When intact adsorbed iPrOH on hydroxylated α-cristobalite SiO2(101) (single silanols, 4.9 OH/nm²) (θ = 0.61 nm⁻²) is calculated with r2SCAN on r2SCAN+rVV10 geometries, the ΔE_vac relative to the adsorbate-free surface is -0.44 eV.
We ran r2SCAN on r2SCAN+rVV10 geometries on the adsorbed product of the step O-H* + HfBr4 → O-HfBr3* + HBr on (-111)-oriented monoclinic HfO2 after surface hydroxylation (2.3 × 10¹⁴ terminal and 2.3 × 10¹⁴ bridging OH groups/cm²) (θ = 0.76 nm⁻²) (remark: the product may have lower forms) and found that its ΔE_vac relative to the adsorbate-free surface is 0.77 eV.
When intact adsorbed ZrBr4 on hydroxylated α-Al2O3(0001), with 15.3 bridging OH per nm² (coverage 0.73 per nm²) is calculated with r2SCAN on r2SCAN+rVV10 geometries, the ΔE_vac relative to the adsorbate-free surface is 2.05 eV.
When intact adsorbed RuO4 on Cl–Si(100)(2×1) with one Si–Cl bond per dimer atom (θ = 0.85 nm⁻²) is calculated with r2SCAN on r2SCAN+rVV10 geometries (remark: at best metastable, as a reacted form is lower; a bond of the surface opens), the ΔE_vac relative to the adsorbate-free surface is 0.13 eV.
When intact adsorbed NH3 on amorphous InGaZnO4 with a surface OH density of 6.9 nm⁻² (θ = 0.86 nm⁻²) is calculated with r2SCAN on r2SCAN+rVV10 geometries (remark: one small patch, and a learned potential made the glass; the surface is metastable, as it has a lower form), the ΔE_vac relative to the adsorbate-free surface is -0.53 eV.
When the adsorbed product of the step N-H* + W(NtBu)2(NMe2)2 → N-W(NtBu)2(NMe2)* + HNMe2 on (0001) face of beta-Si3N4 bearing 6.0 NH2 and 6.0 NH species per square nanometre (θ = 0.67 nm⁻²) is calculated with r2SCAN on r2SCAN+rVV10 geometries (remark: the product may have lower forms), the ΔE_vac relative to the adsorbate-free surface is 0.08 eV.
When intact adsorbed CO2 on bare MgO(100) (coverage 0.71 per nm²) is calculated with r2SCAN on r2SCAN+rVV10 geometries, the ΔE_vac relative to the adsorbate-free surface is 0.78 eV.
When intact adsorbed SiMe2(NMe2)2 on bare AlN(10-10) surface (θ = 1.08 nm⁻²) is calculated with r2SCAN on r2SCAN+rVV10 geometries (remark: at best metastable, as a reacted form is lower), the ΔE_vac relative to the adsorbate-free surface is -1.92 eV.